rhombohedral BiNa₂Cs [No. 160] was studied in r2SCAN+D3(BJ), where its calculated smallest direct gap equals 0.283 eV.
orthorhombic Ag₃CuLaSi₂ [No. 38] (+3% biaxial strain in the (001) plane) was studied in r²SCAN, where its atomic volume equals 18.7 Å^3/atom.
trigonal Rb₂SnPbAsBi [No. 156] (P3m1 order with 50% unlike pairs) was studied in PET-OMat-S (machine-learned potential), where its relative energy taking the P3m1 atomic ordering with 0% unlike-species pairs as zero equals 3.594 meV atom⁻¹.
Within HSE, tetragonal Ag₂Pt₉Cr [No. 123] (spins ferromagnetic) is found to have an electronic density of states near the Fermi level (within about 0.4 eV) of 0.609 states/eV per atom, a near-EF spin polarization of 6.65 % and a largest atomic spin magnetic moment of 3.210 μ_B.
monoclinic Ga₂Te₂S₃ [No. 12] was studied in r2SCANh, where its calculated smallest direct gap equals 1.294 eV.
Within CHGNet 0.3.0+D3(BJ) (machine-learned potential), triclinic C₄H₆N₄O₃Se₂ [No. 2] (at 2 GPa) is found to have an atomic volume of 9.7 Å^3/atom.
Within GGA-PBEsol, ScZrTaO6 [P-31c] is found to have a compression modulus of 176 GPa.
hexagonal PtGe [No. 194] (on the lattice of ZrGe) was studied in r²SCAN, where its electronic density of states near the Fermi level (within about 0.2 eV) equals 0.493 states/eV per atom.
orthorhombic Cu₂AgRh [No. 25] was studied in r²SCAN, where its lattice constant a equals 2.681 Å, its b equals 8.732 Å, its length of lattice vector c equals 4.640 Å, its calculated density equals 10.33 g/cm^3 and its average nearest-neighbor distance equals 2.588 Å.
tetragonal Cu₂CaSi₂ [No. 139] (at 16 GPa) was studied in r²SCAN, where its electronic density of states near the Fermi level (within about 0.2 eV) equals 0.267 states/eV per atom.
orthorhombic Zn₂PbO₃ [No. 71] was studied in DFT-LDA (remark: doubtful: it includes the strain energy of another functional's geometry), where its E_form equals -1.48 eV per atom.
tetragonal Ni₄Pt₄RuFe [No. 99] (-0.75% biaxial strain in the (110) plane) was studied in HSEsol, where its magnetization M equals 0.84 μB per atom.